First-principles data

We ran r2SCAN meta-GGA on intermetallic Sc4Ag3Ga (space group P4/mmm, #123) and found that its theoretical density is 6.05 g/cm^3, its signed distance to the hull of all other phases (positive above) is 10 meV/atom, its cohesive energy E_c is 3.82 eV atom⁻¹ and its DOS(E_F) is 0.59 per eV per atom.
We ran r2SCAN meta-GGA on YHf5Zr10O29F (space group P1) and found that its calculated VBM–CBM gap is 1.13 eV.
We ran r2SCAN meta-GGA on Sc2TaC2N (space group P-3m1) and found that its theoretical density is 7.37 g/cm^3, its signed distance to the hull of all other phases (positive above) is 13 meV/atom, its cohesive energy E_c is 7.27 eV atom⁻¹ and its DOS(E_F) is 0.11 per eV per atom.
We ran r2SCAN+rVV10 on a (01-14)-oriented Ga2GeTe2 surface (space group P-3m1, #164) and found that its E_surf is 0.68 J/m2.
When Li2Ba2(O2)3 (space group P-1, #2) is calculated with HSE06 hybrid DFT, the calculated VBM–CBM gap is 4.59 eV.
We ran r2SCAN+U+rVV10 on MgMn2Si4O12 (space group P-1) and found that its largest local moment is 3.28 μ_B, its magnetisation μ_0M is 0.00 T and its magnetic energy difference ΔE = E_other − E_FM (lowest-energy other order) is -49 meV per magnetic atom.
We ran HSE06 hybrid DFT on LaGdUO6 (space group Imm2) and found that its calculated minimum direct band gap is 3.29 eV.
When CaScHf3N5 (space group C2/m) is calculated with DFT (PBEsol), the bulk modulus B_0 is 224 GPa.
We ran r2SCAN meta-GGA on the (103) surface of In6S7 (space group P21/m) and found that its E_surf is 0.38 J/m2.
We ran r2SCAN meta-GGA on the scandium selenide Sc6Se5 (space group C2/m, #12) and found that its surface energy of the most stable facet and termination is 0.46 J/m2 and its work function ϕ of the energetically favoured termination of the easiest-to-form crystal face is 3.13 eV.
When CdZn3(NH2)2F6 (space group Pmn2_1, #31) is calculated with derived from HSE06, and from the study of self-trapping (r2SCAN, with the carrier's self-interaction removed), with any spin-orbit correction, the calculated conduction band minimum relative to the small hole polaron level, with any spin-orbit correction to E_g is 2.18 eV.
When a (0 0 1)-oriented intermetallic Ni3Ru2Al6 surface (space group Immm, #71) (non-spin-polarized) is calculated with r2SCAN meta-GGA, the WF is 4.73 eV.
We ran HSE06 hybrid DFT on the cesium tin telluride Cs2SnTe4 (space group P-1, #2) and found that its calculated minimum direct band gap is 1.48 eV.
We ran r2SCAN meta-GGA on the magnesium nickel oxide Mg4NiO5 (space group Fdd2, #43) (remark: the magnetic order is undecided) and found that its net magnetization is 0.20 Bohr magnetons per atom.
We ran r2SCAN meta-GGA on Ba24In15SbP32 (space group P1, #1) and found that its volume per atom is 30.5 Å³/atom.
We ran HSE06 hybrid DFT on the sodium scandium niobium oxide Na26ScNb7O32 (space group P1, #1) and found that its calculated VBM–CBM gap is 4.63 eV.
We ran r2SCAN+rVV10, without spin-orbit coupling, over all directions on Ac3AgSiSe7 (space group P6_3, #173) and found that its electron band mass is 0.86 m₀.
When the platinum tungsten oxide PtW7O24 (space group P-1, #2) is calculated with r2SCAN+U, the theoretical density is 7.52 g/cm^3 and the signed distance to the hull of all other phases (positive above) is 75 meV/atom.
We ran r2SCAN meta-GGA on the (1 1 0) face of Nd2Ge2O7 (neodymium pyrogermanate) (space group Fd-3m, #227) (remark: may be polar) and found that its E_surf is 1.29 J/m2.
We ran r2SCAN+rVV10 on Hg9Zn11Se16S4 (space group I-4, #82) and found that its bulk modulus B_0 is 62 GPa.
When the (1 2 0) face of hafnium zirconium phosphide HfZr2P (space group P4_2/n, #86) is calculated with r2SCAN meta-GGA, the WF is 3.53 eV.
When LiGeS (space group R-3m, #166) is calculated with HSE06 hybrid DFT, the calculated minimum direct band gap is 0.58 eV and the calculated E_gap with SO coupling is 0.50 eV.
When the sodium tin oxide Na2Sn2O3 (space group I2_13, #199) is calculated with r2SCAN+rVV10, the net magnetization is 0.00 Bohr magnetons per atom.
We ran RPBE on the (001) surface of Pt8Ge5As3Se8 (space group P1) (remark: on the second side of (001), next to Ge and Pt) and found that its final-state energy E_FS for H2 dissociation (adjacent fragments, RPBE) is 0.87 eV.
When HfTi2O6 (space group C2/c) is calculated with HSE06 hybrid DFT, the enthalpy of formation is -3.33 eV atom⁻¹.
We ran r2SCAN meta-GGA on the (1 0 0) face of rhenium iridium silicide ReIrSi2 (space group P2_1, #4) and found that its r2SCAN energy change on adsorption of CH4 without dissociation is -0.11 eV.
When Si5As6O25 (space group R3, #146) is calculated with DD-r2SCANH with spin-orbit coupling, the DD-r2SCANH minimum direct gap minus fundamental gap is 0.00 eV.
We ran HSE06 hybrid DFT on the thallium iridium sulfide TlIrS2 (space group R-3m, #166) and found that its calculated minimum direct band gap is 1.41 eV.
We ran r2SCAN+rVV10 on In4SnS8 (stannum indium sulfide) (space group R3m, #160) and found that its theoretical density is 4.55 g/cm^3, its signed distance to the hull of all other phases (positive above) is 17 meV/atom and its cohesive energy E_c is 3.67 eV atom⁻¹.
We ran r2SCAN meta-GGA on Hf3Zr3Ta2O6N2S8 (space group P1, #1) and found that its theoretical density is 7.07 g/cm^3, its signed distance to the hull of all other phases (positive above) is 58 meV/atom and its cohesive energy E_c is 6.62 eV atom⁻¹.
We ran r2SCAN meta-GGA on BaSrSF2 (space group P3m1, #156) and found that its enthalpy of formation is -3.48 eV atom⁻¹.
We ran r2SCAN meta-GGA on the (001) surface of TaBe (space group Cmcm) and found that its WF is 4.08 eV.